Q: What does r2SCAN meta-GGA give for Ga₂LaYO₆ [R32, rhombohedral]?
A: The ρ is 6.748 g cm⁻³, the mean nearest-neighbor separation is 2.038 Å, the lattice parameter a is 5.479 Å, the unit-cell edge length c is 13.16 Å, the average bond length from Y to its 3 closest atoms is 2.250 Å and the average bond length from La to its 3 closest atoms is 2.375 Å.

Task: estimate the DFT (PBEsol) result for Nb₃C₂N [P6₃22, hexagonal].
Answer: ρ 8.141 g cm⁻³, mean nearest-neighbor separation 2.211 Å, lattice parameter a 5.272 Å, unit-cell edge length c 5.369 Å, average bond length from N to its 6 closest atoms 2.211 Å and average bond length from C to its 6 closest atoms 2.211 Å

Q: What does DFT (PBE) give for Hg2Cd2Se2TeS [Cmm2]?
A: The ρ is 6.354 g cm⁻³, the mean nearest-neighbor separation is 2.662 Å, the average bond length from Te to its 4 closest atoms is 2.821 Å and the average bond length from S to its 4 closest atoms is 2.625 Å.

Task: estimate the DFT (PBEsol) result for Rb₂SnBr₄Cl₂ [I4/mmm, tetragonal].
Answer: ρ 3.942 g cm⁻³, mean nearest-neighbor separation 2.799 Å, lattice parameter a 7.442 Å, unit-cell edge length c 10.35 Å, mean nearest-neighbor distance d_NN(Br) 2.611 Å and mean nearest-neighbor distance d_NN(Cl) 2.457 Å

Q: What does r2SCAN meta-GGA give for Bi₃GaBr₃ [Pm3̄m, cubic]?
A: The ρ is 6.851 g cm⁻³, the mean nearest-neighbor separation is 3.050 Å, the lattice parameter a is 6.100 Å and the average bond length from Bi to its 6 closest atoms is 3.050 Å.

Q: What does DFT (PBEsol) give for SnGe₂O₆ [C2, monoclinic]?
A: The ρ is 4.524 g cm⁻³, the lattice parameter a is 9.108 Å, the b-axis length is 4.940 Å, the unit-cell edge length c is 5.872 Å, the β (conventional cell) is 90.11 degrees and the average bond length from Sn to its 4 closest atoms is 1.954 Å.

Task: estimate the DFT (PBE) result for Al₃InN₂As₂ [P3m1, trigonal].
Answer: ρ 4.331 g cm⁻³, mean nearest-neighbor separation 2.091 Å, lattice parameter a 3.687 Å, unit-cell edge length c 12.16 Å, mean nearest-neighbor distance d_NN(Al) 1.984 Å and mean nearest-neighbor distance d_NN(In) 2.237 Å

Task: estimate the DFT (PBEsol) result for Cd₂ZnS₃ [C2, monoclinic].
Answer: ρ 4.712 g cm⁻³, mean nearest-neighbor separation 2.404 Å, lattice parameter a 12.59 Å, b-axis length 5.669 Å, unit-cell edge length c 8.020 Å and β (conventional cell) 107.9 degrees